DFT results

PbAs2O4 (001) (P21/c)
functional: r2SCAN
E_surf: 0.26 J m⁻²

SnGe7 (P-43m), (211) surface
functional: r2SCAN
E_surf: 1.05 J m⁻²

LaNi2GeSb (103) (P4/nmm), non-spin-polarized
functional: r2SCAN
E_surf: 1.17 J m⁻²

Rh2NbIn (111) (I4/mmm)
functional: r2SCAN+rVV10
E_surf: 2.29 J m⁻²

Sc6IrAg5 (010) (Cmmm)
functional: r2SCAN
E_surf: 1.20 J m⁻²

La9Al5S21 (R3), (10-11) surface
functional: r2SCAN
E_surf: 0.71 J m⁻²

Hg8Cd7NiO16 (C2/m), (130) surface
functional: r2SCAN
E_surf: 0.49 J m⁻²

Cu2TiAl (331) (Fm-3m)
functional: r2SCAN
E_surf: 2.06 J m⁻²

Y2In (Pnma), (101) surface
functional: r2SCAN
E_surf: 1.04 J m⁻²

Rh3Cd2Sn (100) (Cmmm)
functional: r2SCAN
E_surf: 1.43 J m⁻²

HfTiN (10-12) (P-3m1)
functional: r2SCAN
E_surf: 1.78 J m⁻²

Nb7Rh6 (10-17) (R-3m)
functional: r2SCAN
E_surf: 2.53 J m⁻²